Simulation summary

PBEsol (partly with r2SCAN force constants) + T-matrix and Boltzmann transport run on corundum (Al2O3), beryllium at the aluminum position (BeAl), q = +3, Be displaced from the lattice site, without electron-phonon scattering, isotropic average (remark: the same calculation in r2SCAN missed its lab check on dopants that give free carriers; the defect's scattering is probably a little low) finished: defect concentration nd that lowers κL by 10% at 300 K = 2.6e+19 cm^-3, defect concentration nd that lowers κL by 50% at 300 K = 3.8e+20 cm^-3
r2SCAN + T-matrix and Boltzmann transport run on GaAs, hydrogen at the arsenic position (HAs), charge-neutral defect, H relaxed from the lattice site to an interstitial-like position next to a vacancy (remark: this method missed its lab check; rough, as an atom is too loosely held to be harmonic) finished: defect concentration nd that lowers κL by 10% at 300 K = 1.8e+18 cm^-3, defect concentration nd that lowers κL by 50% at 300 K = 2.9e+19 cm^-3